DFT results

* As1 Au1 Te1(100) surface (space group C2/m), thickness t = 22.9 Å: r²SCAN surface energy σ 0.40 J m⁻²
* Ni2 Pt1 Zr2 (space group P4/mbm), Pd_{Pt}, substituted fraction x = 1/6: GGA-PBEsol ΔE_sub 0.67 eV
* Fe1 Ga1 Mn1 (space group I4mm), neutral Mn_{Ga}, 27-atom supercell, elemental reference states: PET-OMat-S (machine-learned potential) defect formation enthalpy ΔHf 0.22 eV
* Al1 Hf2 Si2 (space group Immm): HSE electronic density of states near the Fermi level (within about 0.4 eV) 0.357 states/eV per atom